InGaZnO4 (No. 10), H_i–O_i pair, with its cations ordered, net spin 1 μB at charge +2 and 0 μB at charge +1, in a metastable form at charge +1; HSE06 (remark: the pair isn't bound at some charges; one vibration describes it poorly; such values missed their lab check); effective harmonic phonon energy of the q = +2 potential energy curve in the +2/+1 configuration coordinate diagram 45 meV; S (q = +1, from the q = +2 geometry) 32; effective harmonic phonon energy of the q = +1 potential energy curve in the +2/+1 configuration coordinate diagram 46 meV; PL band width W(0 K) for electron capture by the +2 state 0.44 eV